First-principles data

| Compound | Space group | Case | Theory | E_vac − E_F [eV] |
|---|---|---|---|---|
| BaAu4Al4 | I4/m | (310) surface | DFT-r2SCAN | 3.80 |
| Lu2CoAl3 | P63/mmc | (10-10) surface | DFT-r2SCAN | 3.40 |